Calculated properties

At the r2SCAN on HSE06 geometries level, N incorporated on the O sublattice neighboring Sc incorporated on the Hf sublattice in Hf1 O4 Zr1 (space group Pc, No. 7) (polar orthorhombic phase, Hf and Zr in alternate (001) planes, charge +1, spin 1/2, on the O site with 2 Hf and 1 Zr at a mean 2.11 Å, about C1 symmetry, nucleus: O with 2 Zr at 2.04 to 2.15 Å and 1 Hf at 2.09 Å, 2.58 Å from the atom with the most spin) (remark: in a test radical the isotropic part was over 25% off the all-electron value) shows an isotropic ¹⁷O HFCC of -11.0 MHz and an axial component of the ¹⁷O hyperfine tensor, (A∥ − A_iso)/2 of -5.62 MHz.